hydroxyl-terminated monoclinic HfO2(-111) with 2.3 terminal and 2.3 bridged OH per nm², band of the antisymmetric deformation of CH3 bonded to O (6 modes per cell) at the reacting site after the step O-H* + Hf(OMe)4 → O-Hf(OMe)3* + MeOH, cell area 1.3 nm² by r2SCAN+rVV10 (remark: such values missed their lab check in r2SCAN+rVV10; the product may have lower forms) => intensity-weighted band center in the harmonic approximation 1490 cm-1, vibrational wavenumber in the harmonic approximation with hydrogen exchanged for deuterium 1074 cm-1
monoclinic (P21/c) Hf0.5Zr0.5O2 with Ca on 3.12% of the cation sites and compensating vacancies on 1.56% of the O sites, clamped to the polar phase's (111) plane at +3% biaxial strain, in its own lowest orientation, one quasi-random Zr16Hf15CaO63 cell by GGA-PBEsol (remark: not checked against measurements) => film energy relative to the polar orthorhombic phase (Pca2_1) film -49.3 meV per formula unit
gas-phase dissociative ionization e⁻ + WO2(NMe2)2 → WO2(NMe2) + NMe2⁺ + 2 e⁻ by r2SCAN-D4//ωB97X-D3(BJ) (remark: not checked against measurements; a ground state's spin is unsure; the ion is taken intact, though it has a lower isomer) => thermochemical threshold at 0 K 12.32 eV
AlMeCl2 adsorbed on Si(100)-(2×1), with one Cl on each dimer atom, intact molecule, surface coverage 0.85 nm^-2 by r2SCAN+rVV10 (remark: at best metastable, as a reacted form is lower in r2SCAN+rVV10) => energy cost of deforming the surface to its adsorbed geometry 0.04 eV, distortion energy of the adsorbate, E_dist,ads 0.06 eV, interaction energy of adsorbate and substrate frozen in their adsorbed geometries -0.53 eV, change in nonlocal dispersion energy on adsorption -0.25 eV
Si3N4(0001) (β phase, NH2: 6.0 nm⁻², NH: 6.0 nm⁻²), surface N atom (bonded to H and Si, and to Hf of the adsorbate; accepting an H bond from N; 0.1 Å above the adsorbate-free surface's top heavy atom) beside the adsorbed product of the step N-Hf(NH2)(NMe2)2* + NH3 → N-Hf(NH2)2(NMe2)* + HNMe2 (earlier: Hf(NMe2)4 binds at N-H and loses NMe2 as HNMe2, then NH3 replaces the grafted group's NMe2 with NH2, releasing HNMe2), surface concentration Γ = 0.67 nm⁻² by r2SCAN on r2SCAN+rVV10 geometries (remark: the product may have lower forms) => ground-state partial charge on N from Bader analysis -1.81 e, QTAIM charge of N in the presence of the core hole, including the hole's charge -1.47 e
InP, phosphorus vacancy (V(P)), total spin moment of 1 μB in the +2 charge state and 0 μB in the +1 charge state by HISS (remark: one charge is never the lowest (negative U); one vibration describes it poorly; such barriers missed their lab check, and real ones can be far lower) => hole capture barrier E_b (classical, CCD, initial charge state q = +1) 0.06 eV
an isolated pair of neutral Ni and Ta atoms, lowest electronic state found, relative to the separate atoms by scalar-relativistic MP2 (remark: not checked against measurements) => pair interaction energy at an interatomic distance of 0.35 Å 7312.0 eV, pair interaction energy at an interatomic distance of 0.7 Å 704.9 eV
cleavage of hydrogen from surface-bound SiH2Cl, with SiHCl and H both staying adsorbed, on Mo3Si(110) terminated by silicon by rev-vdW-DF2 (remark: not checked against measurements) => reaction energy E_rxn, non-interacting separate adsorbates 0.09 eV
pristine (100) face of TiN, ordered monolayer of the carboxylic acid C11H5F17O2 (R-COOH → RCOO* + ½ H2, R = 1H,1H,2H,2H-perfluorodecyl), packing density 3.74 molecules/nm², 2 per supercell by r2SCAN+rVV10 on rev-vdW-DF2 geometries (remark: this kind of calculation missed its lab check; such changes were mostly too negative) => change in work function after coating (Δφ) 2.36 eV
gas-phase formation of Nb(NH2NH)Cl4 and HCl from NbCl5 and N2H4 by protonolysis by PBE0-D3(BJ)//ωB97X-D3(BJ) (remark: the same calculation in ωB97M-V missed its lab check on activation energies) => enthalpy of the singlet transition state for step 1 of 2 relative to the separated reactants at 298 K -27.0 kJ/mol
amorphous In-Zn-O with In:Zn = 1:1, O atom (bonded to 1 In and 3 Zn; 3.60 Å from the defect) at interstitial H (charge -1; as H on metal; nearest metals Zn at 1.6 Å, In at 2.1 Å, In at 2.3 Å, Zn at 2.6 Å and Zn at 3.1 Å) by HSE06 on r2SCAN geometries (remark: such values missed their lab check; a learned potential made the glass; usually not the lowest form at this charge; includes a lasting rearrangement of the glass) => ¹⁷O quadrupolar coupling constant C_Q -2.69 MHz
Ir (Fm-3m), free-standing 0.82 nm diameter [110] nanowire, 10 atoms per repeat, 300 K, current along the wire by PBEsol on rescaled r2SCAN geometries (remark: not checked against measurements; functionals differ widely on its moments) => conductance in the ballistic limit 12.9 G₀, specific ballistic conductance G_b/A 1.92 ×10¹⁵ S/m², specific ballistic conductance (G/A) divided by its bulk value 0.939, conductivity ratio σ/σ_bulk assuming equal, constant relaxation times 0.391
amorphous InGaZnO4, Zn atom (neighbours O at 1.90, 1.94, 2.10 and 2.17 Å; nearest metal Zn at 2.65 Å; 2.21 Å from the defect) at an O vacancy (charge +1; the missing O was bonded to 1 In, 1 Ga and 2 Zn; nearest metals Ga at 1.9 Å, Zn at 2.2 Å, Zn at 2.3 Å, In at 2.5 Å and Zn at 3.3 Å) by r²SCAN (remark: not checked against measurements; a learned potential made the glass; it may ionize in a larger cell; the isotropic part lacks core polarization; this form is never the stable one in HSE06) => contact hyperfine coupling to the Zn-67 nucleus 17.4 MHz, ⁶⁷Zn hyperfine principal value (smallest in magnitude) 14.6 MHz, ⁶⁷Zn HFC tensor principal value of intermediate magnitude 17.7 MHz, ⁶⁷Zn hyperfine principal value (largest in magnitude) 19.9 MHz
electron-impact fragmentation of V(O)H2 gas into a rearranged VH2⁺ cation and the atomic anion O⁻ by ωB97M-V//ωB97X-D3(BJ) (remark: not checked against measurements; unsure, as CCSD(T) disagrees) => thermochemical threshold at 0 K 11.33 eV
hydroxylated monoclinic ZrO2(-111), with 4.5 bridging OH per nm², reaction [C4H10O3P]H* + HfCl4 → [C4H10O3P]HfCl3* + HCl at a full inhibitor layer of butylphosphonic acid (bound by BuPO3H2 + OH* → PC4H10O3* + H2O; 4.5 per nm²), 1.33 nm² cell, gas at 10 Pa by transition-state theory on rev-vdW-DF2//r2SCAN+rVV10 (remark: not checked against measurements; an unconfirmed saddle; the reference layer relaxed to a lower form; with estimated vibrations) => activation energy for reaction out of the adsorbed state from the Arrhenius equation at 250 °C 1.32 eV, log10 of the first-order rate constant for reaction of the adsorbed species, in s⁻¹, at 250 °C 0.4, lg of the reactive collision probability at the surface at 250 °C -7.8
bare Cu(111), reaction HfCl4 → HfCl3* + Cl* at a full inhibitor layer of methanesulfonic acid (bound by MeSO3H → CH3SO3* + ½ H2; 5.4 per nm²), 1.48 nm² cell by r2SCAN+rVV10 (remark: not checked against measurements; the inhibitors move aside, over an unknown barrier; the reference layer relaxed to a lower form) => energy change of reaction from isolated reactants to adsorbed products -2.16 eV